Relaxed structures from a DFT study of interstitial As at the Frank partial of interstitial type in Si (Fd-3m)

They can include metastable forms and reference structures, such as a clean host or a free molecule. Learned potentials proposed many of the starting structures, and made any amorphous part.

The defect in the dipole's cell (AsSi624, charge -3), relaxed in r2SCAN:
625
Lattice="20.0514 -20.3168 -0.0005 20.2121 20.3168 -0.0013 0 0 15.3992" pbc="T T T"
Si 25.347 -12.407 0.018
Si 25.36 -10.067 0.049
Si 18.611 -9.777 0.023
Si 14.106 -9.127 0.016
Si 20.857 -9.052 0.036
Si 14.123 -6.742 0.048
Si 30.101 4.346 0.04
Si 25.58 6.765 0.044
Si 18.809 9.017 0.034
Si 25.6 9.16 0.007
Si 21.06 9.761 0.017
Si 14.331 12.401 0.016
Si 27.647 -9.538 0.088
Si 27.636 -7.16 0.094
Si 20.868 -6.714 0.068
Si 29.901 -6.573 0.099
Si 23.136 -6.067 0.077
Si 16.357 -5.886 0.065
Si 29.906 -4.181 0.113
Si 23.148 -3.719 0.099
Si 16.375 -3.509 0.111
Si 25.398 -3.035 0.105
Si 11.8 -2.799 0.121
Si 18.65 -2.741 0.111
Si 25.185 -0.68 0.093
Si 21.05 2.736 0.108
Si 23.333 3.51 0.097
Si 16.459 3.604 0.127
Si 23.347 5.891 0.058
Si 16.504 5.979 0.09
Si 9.776 6.555 0.123
Si 18.784 6.664 0.07
Si 12.042 7.136 0.108
Si 12.038 9.515 0.087
Si 14.322 10.056 0.051
As 27.482 -0.672 0.2
Si 18.703 -0.37 0.171
Si 20.974 0.364 0.154
Si 14.172 2.896 0.159
Si 28.132 3.038 0.18
Si 9.757 4.16 0.173
Si 14.176 0.479 0.273
Si 11.918 -0.29 0.424
Si 29.29 0.982 0.821
Si 8.297 -1.342 1.479
Si 6.01 -1.142 1.607
Si 33.584 1.19 1.632
Si 35.767 -1.917 1.745
Si 33.645 -1.074 1.682
Si 5.947 1.12 1.664
Si 22.077 18.342 1.744
Si 19.726 -19.149 1.767
Si 6.399 -4.774 1.849
Si 8.516 -3.636 1.85
Si 3.836 1.947 1.751
Si 37.789 1.98 1.759
Si 22.134 15.999 1.842
Si 19.928 19.155 1.765
Si 24.111 -16.07 1.878
Si 17.546 -15.992 1.861
Si 19.743 -15.207 1.871
Si 26.436 -13.262 1.942
Si 13.095 -13.113 1.91
Si 19.738 -12.874 1.909
Si 15.271 -12.179 1.917
Si 21.976 -12.152 1.924
Si 15.262 -9.83 1.944
Si 10.796 -9.547 1.913
Si 10.861 -7.178 1.901
Si 33.308 -4.722 1.896
Si 35.603 -4.228 1.87
Si 31.353 1.613 1.904
Si 6.357 4.731 1.901
Si 33.378 4.901 1.911
Si 28.835 7.242 1.923
Si 22.212 9.019 1.944
Si 28.888 9.608 1.917
Si 24.442 9.873 1.929
Si 17.708 12.154 1.917
Si 24.45 12.234 1.892
Si 19.946 12.878 1.899
Si 26.633 13.216 1.877
Si 13.241 13.265 1.938
Si 19.936 15.211 1.859
Si 28.736 -10.452 2.016
Si 21.998 -9.817 1.958
Si 24.279 -9.192 1.977
Si 17.489 -9.002 1.955
Si 30.992 -7.505 2.013
Si 24.304 -6.829 2.001
Si 17.505 -6.644 1.989
Si 26.59 -6.19 2.019
Si 12.969 -6.005 1.979
Si 19.765 -5.888 1.999
Si 26.63 -3.771 2.026
Si 12.97 -3.577 2.038
Si 19.8 -3.523 2.034
Si 22.086 -2.815 2.032
Si 15.224 -2.725 2.044
Si 24.517 2.721 2.004
Si 19.898 3.521 2.03
Si 26.773 3.626 2.037
Si 31.267 3.887 2.024
Si 19.93 5.886 1.996
Si 26.73 6.048 1.985
Si 13.111 6.203 2.036
Si 22.195 6.654 1.979
Si 15.393 6.825 2.011
Si 8.69 7.488 2.033
Si 15.414 9.189 1.976
Si 17.691 9.816 1.955
Si 10.952 10.435 2.012
Si 28.924 -3.119 2.093
Si 22.13 -0.431 2.076
Si 24.404 0.316 2.09
Si 17.57 0.423 2.106
Si 17.607 2.798 2.053
Si 10.793 3.153 2.132
Si 13.073 3.798 2.074
Si 15.307 -0.334 2.169
Si 10.873 0.719 2.425
Si 29.084 -0.707 2.492
Si 8.822 -0.07 3.341
Si 5.03 -1.935 3.554
Si 30.992 0.104 3.641
Si 7.146 1.59 3.584
Si 34.635 1.954 3.567
Si 20.745 -18.349 3.696
Si 32.614 -1.572 3.686
Si 2.874 -1.167 3.659
Si 36.807 -1.137 3.673
Si 2.832 1.147 3.675
Si 36.788 1.18 3.679
Si 18.898 18.356 3.687
Si 20.822 -16.006 3.79
Si 23.04 -15.271 3.805
Si 16.477 -15.215 3.806
Si 23.07 -12.957 3.845
Si 16.421 -12.89 3.836
Si 18.635 -12.093 3.842
Si 11.939 -10.195 3.847
Si 9.71 -6.529 3.817
Si 5.193 -4.224 3.765
Si 9.739 -4.146 3.8
Si 32.246 -3.858 3.83
Si 7.442 3.874 3.822
Si 34.529 4.247 3.814
Si 32.104 7.766 3.836
Si 27.741 10.258 3.842
Si 21.063 12.104 3.827
Si 27.8 12.616 3.812
Si 23.28 12.908 3.814
Si 16.613 12.962 3.836
Si 23.235 15.232 3.773
Si 16.635 15.279 3.794
Si 18.855 16.011 3.779
Si 25.352 -12.402 3.868
Si 25.369 -10.059 3.898
Si 18.637 -9.751 3.875
Si 27.654 -9.525 3.935
Si 14.095 -9.133 3.873
Si 20.888 -9.011 3.887
Si 27.656 -7.142 3.938
Si 14.121 -6.744 3.904
Si 20.916 -6.66 3.918
Si 23.198 -5.976 3.927
Si 16.355 -5.885 3.918
Si 23.348 3.504 3.932
Si 29.935 4.275 3.892
Si 23.347 5.89 3.905
Si 16.504 5.979 3.938
Si 29.959 6.634 3.872
Si 18.785 6.665 3.917
Si 25.57 6.784 3.902
Si 18.809 9.017 3.882
Si 25.593 9.172 3.865
Si 12.039 9.517 3.935
Si 21.061 9.761 3.865
Si 14.323 10.055 3.898
Si 14.333 12.4 3.861
Si 29.926 -6.571 3.959
Si 29.934 -4.18 3.975
Si 23.248 -3.599 3.954
Si 16.375 -3.508 3.963
Si 25.539 -2.889 3.967
Si 11.799 -2.797 3.972
Si 18.651 -2.739 3.962
Si 25.571 -0.47 4.039
Si 18.714 -0.368 4.018
Si 20.992 0.363 3.999
Si 21.06 2.737 3.952
Si 27.92 2.844 3.977
Si 14.173 2.895 4.006
Si 16.46 3.604 3.975
Si 9.757 4.16 4.022
Si 9.776 6.554 3.972
Si 12.042 7.137 3.957
Si 14.175 0.479 4.12
Si 27.851 0.313 4.203
Si 11.916 -0.29 4.273
Si 8.293 -1.341 5.329
Si 6.005 -1.142 5.458
Si 5.942 1.119 5.514
Si 33.743 1.169 5.523
Si 31.471 1.397 5.522
Si 19.736 -19.151 5.621
Si 35.886 -1.949 5.638
Si 33.799 -1.095 5.6
Si 3.831 1.947 5.602
Si 37.804 1.982 5.615
Si 22.072 18.342 5.591
Si 19.921 19.152 5.613
Si 24.111 -16.07 5.727
Si 17.564 -15.99 5.721
Si 19.757 -15.204 5.726
Si 6.398 -4.77 5.702
Si 33.332 -4.734 5.744
Si 35.629 -4.248 5.727
Si 8.514 -3.633 5.702
Si 6.357 4.731 5.75
Si 33.307 4.813 5.734
Si 24.448 12.238 5.747
Si 19.947 12.877 5.748
Si 26.631 13.221 5.733
Si 19.937 15.21 5.708
Si 22.135 15.998 5.692
Si 26.438 -13.261 5.791
Si 13.065 -13.178 5.751
Si 19.747 -12.871 5.761
Si 15.248 -12.21 5.762
Si 21.982 -12.148 5.774
Si 15.253 -9.852 5.791
Si 22.004 -9.812 5.807
Si 10.788 -9.542 5.768
Si 24.281 -9.188 5.823
Si 17.485 -9.009 5.803
Si 10.861 -7.176 5.753
Si 24.306 -6.824 5.849
Si 17.507 -6.647 5.836
Si 12.965 -6.001 5.831
Si 19.771 -5.883 5.845
Si 31.188 3.696 5.757
Si 19.929 5.886 5.844
Si 26.721 6.035 5.833
Si 22.193 6.652 5.827
Si 28.804 7.261 5.792
Si 22.211 9.018 5.794
Si 15.416 9.188 5.825
Si 28.881 9.619 5.777
Si 17.692 9.816 5.804
Si 24.438 9.879 5.786
Si 17.709 12.154 5.764
Si 13.254 13.256 5.79
Si 28.739 -10.449 5.863
Si 31.003 -7.512 5.865
Si 26.589 -6.204 5.865
Si 26.63 -3.794 5.888
Si 12.969 -3.575 5.888
Si 19.809 -3.519 5.878
Si 28.911 -3.147 5.931
Si 22.098 -2.796 5.881
Si 15.222 -2.722 5.894
Si 22.14 -0.42 5.925
Si 24.415 0.335 5.944
Si 17.57 0.424 5.948
Si 24.482 2.731 5.878
Si 17.609 2.799 5.899
Si 19.9 3.522 5.875
Si 26.732 3.602 5.888
Si 13.075 3.796 5.922
Si 13.114 6.199 5.882
Si 15.394 6.824 5.859
Si 8.692 7.489 5.881
Si 10.958 10.429 5.865
Si 15.306 -0.332 6.015
Si 10.793 3.152 5.981
Si 28.829 -0.699 6.221
Si 10.872 0.719 6.273
Si 8.821 -0.068 7.188
Si 30.845 0.073 7.282
Si 5.024 -1.932 7.406
Si 7.144 1.59 7.432
Si 32.535 -1.579 7.477
Si 2.865 -1.168 7.511
Si 2.83 1.146 7.529
Si 36.829 1.174 7.548
Si 34.687 1.958 7.469
Si 20.744 -18.35 7.555
Si 20.828 -16.007 7.644
Si 16.461 -15.216 7.646
Si 5.191 -4.221 7.617
Si 9.742 -4.145 7.649
Si 36.863 -1.141 7.563
Si 34.505 4.248 7.648
Si 23.234 15.234 7.625
Si 18.865 16.005 7.634
Si 18.941 18.349 7.563
Si 23.044 -15.271 7.657
Si 23.071 -12.957 7.695
Si 16.415 -12.893 7.681
Si 25.352 -12.402 7.716
Si 18.631 -12.095 7.688
Si 11.937 -10.212 7.688
Si 25.367 -10.06 7.746
Si 18.633 -9.754 7.723
Si 14.09 -9.141 7.716
Si 20.884 -9.015 7.734
Si 14.121 -6.751 7.749
Si 9.708 -6.525 7.666
Si 32.249 -3.873 7.664
Si 7.441 3.873 7.67
Si 29.947 4.187 7.69
Si 29.969 6.573 7.686
Si 32.093 7.744 7.673
Si 18.809 9.017 7.733
Si 25.594 9.163 7.714
Si 21.061 9.76 7.716
Si 14.326 10.049 7.749
Si 27.734 10.262 7.697
Si 21.062 12.103 7.678
Si 14.34 12.393 7.714
Si 27.801 12.618 7.666
Si 23.277 12.911 7.667
Si 16.621 12.952 7.691
Si 16.647 15.267 7.653
Si 27.654 -9.532 7.783
Si 27.651 -7.15 7.787
Si 20.911 -6.664 7.766
Si 29.918 -6.572 7.795
Si 23.192 -5.982 7.776
Si 16.353 -5.888 7.764
Si 29.933 -4.172 7.821
Si 23.235 -3.607 7.805
Si 16.375 -3.51 7.808
Si 25.522 -2.901 7.82
Si 11.798 -2.794 7.821
Si 18.65 -2.739 7.805
Si 20.979 0.367 7.839
Si 21.043 2.739 7.808
Si 27.893 2.812 7.822
Si 23.319 3.512 7.798
Si 16.464 3.605 7.825
Si 23.336 5.892 7.76
Si 16.505 5.98 7.788
Si 9.777 6.55 7.82
Si 18.786 6.664 7.768
Si 25.563 6.769 7.752
Si 12.045 7.125 7.803
Si 12.045 9.499 7.779
Si 25.51 -0.48 7.915
Si 18.706 -0.369 7.86
Si 14.175 2.897 7.856
Si 9.756 4.157 7.871
Si 14.172 0.482 7.966
Si 11.916 -0.288 8.12
Si 27.771 0.286 8.065
Si 8.294 -1.339 9.177
Si 31.368 1.355 9.232
Si 6.006 -1.141 9.307
Si 33.658 1.152 9.343
Si 33.713 -1.112 9.417
Si 5.945 1.12 9.366
Si 19.74 -19.152 9.486
Si 8.514 -3.631 9.55
Si 35.825 -1.945 9.47
Si 3.833 1.945 9.454
Si 37.807 1.981 9.489
Si 22.137 15.999 9.546
Si 22.085 18.342 9.457
Si 19.938 19.153 9.487
Si 24.112 -16.073 9.578
Si 17.553 -15.992 9.564
Si 19.748 -15.207 9.571
Si 26.436 -13.267 9.638
Si 13.054 -13.191 9.592
Si 19.741 -12.875 9.608
Si 15.238 -12.218 9.606
Si 21.977 -12.154 9.622
Si 15.247 -9.859 9.636
Si 10.787 -9.552 9.607
Si 17.478 -9.016 9.649
Si 10.863 -7.184 9.596
Si 6.398 -4.767 9.552
Si 33.325 -4.738 9.594
Si 35.621 -4.25 9.573
Si 31.175 3.658 9.585
Si 6.357 4.727 9.599
Si 33.29 4.798 9.575
Si 28.818 7.216 9.617
Si 22.21 9.019 9.646
Si 28.89 9.586 9.609
Si 24.439 9.873 9.634
Si 17.711 12.149 9.621
Si 24.449 12.234 9.596
Si 19.949 12.875 9.602
Si 13.25 13.25 9.635
Si 26.628 13.224 9.581
Si 19.941 15.208 9.564
Si 28.736 -10.461 9.71
Si 21.996 -9.82 9.656
Si 24.273 -9.2 9.672
Si 31.004 -7.542 9.689
Si 24.294 -6.838 9.698
Si 17.499 -6.654 9.683
Si 26.576 -6.226 9.714
Si 12.965 -6.004 9.675
Si 19.76 -5.891 9.693
Si 26.609 -3.82 9.735
Si 12.969 -3.577 9.733
Si 19.793 -3.528 9.726
Si 22.077 -2.807 9.73
Si 15.22 -2.724 9.739
Si 24.466 2.72 9.731
Si 19.899 3.523 9.735
Si 26.72 3.585 9.738
Si 19.928 5.887 9.698
Si 26.72 6.018 9.678
Si 13.113 6.2 9.736
Si 22.192 6.655 9.684
Si 15.394 6.822 9.711
Si 8.69 7.481 9.729
Si 15.416 9.185 9.677
Si 17.693 9.813 9.657
Si 10.958 10.408 9.699
Si 28.891 -3.184 9.775
Si 22.089 -0.431 9.772
Si 24.344 0.323 9.798
Si 17.557 0.424 9.791
Si 17.607 2.799 9.754
Si 10.793 3.152 9.831
Si 13.074 3.796 9.773
Si 15.299 -0.332 9.86
Si 28.797 -0.736 10.048
Si 10.876 0.719 10.123
Si 8.825 -0.07 11.039
Si 30.807 0.084 11.067
Si 5.036 -1.932 11.259
Si 32.484 -1.584 11.323
Si 7.149 1.591 11.283
Si 34.601 1.939 11.307
Si 20.752 -18.351 11.411
Si 2.882 -1.166 11.368
Si 36.806 -1.144 11.404
Si 2.838 1.147 11.384
Si 36.764 1.172 11.389
Si 18.899 18.353 11.409
Si 20.82 -16.009 11.492
Si 23.038 -15.277 11.505
Si 16.452 -15.224 11.49
Si 23.064 -12.965 11.543
Si 16.407 -12.901 11.524
Si 18.622 -12.105 11.535
Si 11.937 -10.212 11.529
Si 9.71 -6.529 11.508
Si 5.193 -4.221 11.468
Si 9.742 -4.147 11.495
Si 32.228 -3.886 11.511
Si 7.443 3.875 11.522
Si 29.957 4.166 11.536
Si 34.496 4.237 11.487
Si 29.979 6.558 11.525
Si 32.094 7.743 11.515
Si 27.742 10.249 11.529
Si 21.063 12.103 11.531
Si 27.803 12.609 11.505
Si 23.279 12.909 11.516
Si 16.615 12.956 11.542
Si 23.236 15.233 11.476
Si 16.64 15.272 11.503
Si 18.857 16.007 11.483
Si 25.345 -12.416 11.563
Si 25.356 -10.079 11.593
Si 18.624 -9.764 11.57
Si 27.643 -9.555 11.63
Si 14.089 -9.143 11.562
Si 20.874 -9.028 11.583
Si 27.634 -7.183 11.634
Si 14.118 -6.752 11.595
Si 20.895 -6.678 11.614
Si 29.915 -6.648 11.616
Si 23.173 -6.004 11.624
Si 16.349 -5.892 11.612
Si 29.926 -4.286 11.618
Si 23.344 5.892 11.612
Si 16.504 5.979 11.64
Si 18.784 6.664 11.62
Si 25.577 6.761 11.605
Si 18.808 9.016 11.586
Si 25.599 9.156 11.561
Si 12.039 9.512 11.635
Si 21.06 9.761 11.568
Si 14.324 10.05 11.599
Si 14.335 12.393 11.564
Si 23.207 -3.63 11.651
Si 16.367 -3.514 11.656
Si 25.491 -2.941 11.667
Si 11.8 -2.796 11.669
Si 18.638 -2.744 11.654
Si 25.436 -0.516 11.735
Si 18.675 -0.372 11.705
Si 20.933 0.363 11.682
Si 21.051 2.736 11.666
Si 27.899 2.786 11.663
Si 14.172 2.896 11.708
Si 23.342 3.511 11.664
Si 16.459 3.604 11.676
Si 9.757 4.159 11.722
Si 9.776 6.553 11.672
Si 12.042 7.133 11.657
Si 27.671 0.246 11.837
Si 14.177 0.48 11.819
Si 11.919 -0.289 11.971
Si 8.302 -1.341 13.029
Si 31.286 1.344 13.072
Si 6.015 -1.141 13.16
Si 5.952 1.12 13.217
Si 33.585 1.152 13.201
Si 19.72 -19.151 13.325
Si 35.779 -1.933 13.327
Si 33.653 -1.11 13.276
Si 3.842 1.948 13.305
Si 37.78 1.977 13.32
Si 22.076 18.342 13.297
Si 19.926 19.153 13.322
Si 24.111 -16.069 13.428
Si 17.54 -15.996 13.412
Si 19.737 -15.215 13.42
Si 13.057 -13.186 13.434
Si 10.861 -7.18 13.442
Si 6.401 -4.773 13.399
Si 33.318 -4.738 13.439
Si 35.611 -4.243 13.421
Si 8.517 -3.635 13.398
Si 33.295 4.8 13.414
Si 24.451 12.233 13.443
Si 26.634 13.216 13.426
Si 19.936 15.211 13.413
Si 22.133 15.999 13.394
Si 26.435 -13.263 13.491
Si 19.728 -12.885 13.457
Si 15.241 -12.219 13.452
Si 21.964 -12.171 13.471
Si 15.245 -9.859 13.483
Si 21.977 -9.842 13.505
Si 10.793 -9.548 13.451
Si 24.252 -9.234 13.519
Si 17.476 -9.02 13.498
Si 24.257 -6.886 13.544
Si 17.494 -6.658 13.532
Si 12.967 -6.005 13.523
Si 19.754 -5.9 13.543
Si 28.836 -3.382 13.524
Si 31.181 3.662 13.453
Si 6.357 4.731 13.451
Si 19.929 5.886 13.547
Si 26.744 6.007 13.532
Si 22.193 6.654 13.532
Si 28.838 7.222 13.46
Si 22.212 9.019 13.495
Si 15.413 9.189 13.528
Si 28.891 9.593 13.451
Si 17.69 9.816 13.507
Si 24.442 9.873 13.48
Si 17.708 12.154 13.471
Si 19.946 12.878 13.451
Si 13.243 13.252 13.485
Si 28.734 -10.455 13.565
Si 30.992 -7.515 13.563
Si 26.532 -6.289 13.56
Si 26.543 -3.913 13.577
Si 12.969 -3.577 13.584
Si 19.783 -3.535 13.573
Si 22.062 -2.824 13.58
Si 15.223 -2.725 13.592
Si 28.649 -1.038 13.611
Si 22.041 -0.44 13.601
Si 24.27 0.329 13.594
Si 24.512 2.72 13.597
Si 17.604 2.797 13.603
Si 19.894 3.522 13.583
Si 26.809 3.564 13.619
Si 13.074 3.798 13.624
Si 13.112 6.203 13.586
Si 15.393 6.825 13.562
Si 8.69 7.486 13.582
Si 10.952 10.428 13.563
Si 15.303 -0.333 13.717
Si 17.565 0.423 13.653
Si 10.793 3.153 13.682
Si 10.878 0.719 13.974
Si 30.549 -0.167 14.65
Si 8.828 -0.07 14.89
Si 5.032 -1.934 15.105
Si 7.153 1.591 15.135
Si 34.591 1.955 15.133
Si 20.746 -18.35 15.248
Si 32.402 -1.575 15.177
Si 2.876 -1.167 15.21
Si 36.812 -1.136 15.237
Si 2.833 1.147 15.226
Si 36.753 1.179 15.231
Si 18.902 18.356 15.248
Si 20.819 -16.007 15.34
Si 16.443 -15.225 15.343
Si 5.193 -4.224 15.314
Si 9.742 -4.149 15.347
Si 34.483 4.25 15.342
Si 23.235 15.233 15.323
Si 18.852 16.01 15.331
Si 23.038 -15.273 15.356
Si 23.065 -12.96 15.394
Si 16.4 -12.902 15.378
Si 18.615 -12.114 15.387
Si 11.951 -10.175 15.382
Si 9.713 -6.533 15.361
Si 32.223 -3.884 15.353
Si 7.443 3.876 15.372
Si 30.035 6.677 15.387
Si 32.147 7.796 15.373
Si 27.748 10.246 15.38
Si 21.063 12.104 15.378
Si 27.804 12.607 15.355
Si 23.279 12.909 15.363
Si 16.611 12.963 15.391
Si 16.631 15.28 15.353
